Computed values

NbMnAs (P-62m); r²SCAN+rVV10 (remark: not the ground state); density of states within about 0.4 eV of the Fermi level 0.753 states/eV per atom; spin polarisation near the Fermi level -10.50 %; largest spin moment on one atom 3.404 μB
D0c Pt3Al, tantalum substitutional on aluminum, 1 in 8; HSE06; density of states within about 0.4 eV of the Fermi level 0.406 states/eV per atom
CrMnPd6 (P4/mmm), iron substitutional on chromium, 1 in 4; PBEsol; density of states within about 0.4 eV of the Fermi level 1.106 states/eV per atom; spin polarisation near the Fermi level 31.41 %; net spin moment of the cell 28.71 μB; largest spin moment on one atom 3.907 μB
Sc2Zr3C4 (C2/m), tantalum substitutional on zirconium (6-fold site), 1 in 9; r²SCAN+SOC; density of states within about 0.4 eV of the Fermi level 0.321 states/eV per atom
Ti2In2P (R-3m); PBEsol; density of states within about 0.4 eV of the Fermi level 0.674 states/eV per atom
CaZn2Al2 (Cmme), Ge substituting for Al (5-fold site), 1 in 12; PBEsol; density of states within about 0.4 eV of the Fermi level 0.322 states/eV per atom
BaLaO (P4/nmm), neutral oxygen vacancy defect, 24-atom cell; HSEsol; density of states within about 0.4 eV of the Fermi level 0.991 states/eV per atom
Hf2GaN (R-3m); HISS; density of states within about 0.4 eV of the Fermi level 0.282 states/eV per atom
HfCoNi4 (F-43m), neutral hafnium vacancy defect, 24-atom cell; PBEsol+SOC; density of states within about 0.4 eV of the Fermi level 1.416 states/eV per atom; net spin moment of the cell 12.07 μB; largest spin moment on one atom 1.783 μB; largest orbital moment on one atom, in size 0.153 μB
ordered Ta0.5Nb0.5W1.75Mo0.25 (P3m1), zirconium substitutional on niobium (14-fold site), 1 in 6; r²SCAN+SOC; density of states within about 0.4 eV of the Fermi level 0.499 states/eV per atom
magnetite (Fe3O4) (Fd-3m), rhenium substitutional on iron (6-fold site), 8.33% Re; r2SCAN (remark: doubtful); density of states within about 0.4 eV of the Fermi level 0.485 states/eV per atom; spin polarisation near the Fermi level -99.98 %; net spin moment of the cell 47 μB; largest spin moment on one atom 3.902 μB
Ba2Pt3Ga (Pmm2); r2SCAN; density of states within about 0.4 eV of the Fermi level 0.480 states/eV per atom
NbVMo6 (P4/mmm), rhenium substitutional on molybdenum (site 2 of 3), 1 in 24; OFR2; density of states within about 0.4 eV of the Fermi level 0.533 states/eV per atom
TiPd2Zn (I4/mmm), cadmium substitutional on zinc, 20% Cd; mBEEF (remark: doubtful: the average over energy may be far from the value at the Fermi level itself, and can even change the other way); density of states within about 0.4 eV of the Fermi level 0.675 states/eV per atom
Zr5In (P-62m), Pb substituting for In, 1 in 6; HSE06; density of states within about 0.4 eV of the Fermi level 0.663 states/eV per atom
Ga3BN2As2 (Cm), neutral arsenic interstitial, 32-atom cell; r2SCAN; density of states within about 0.4 eV of the Fermi level 0.115 states/eV per atom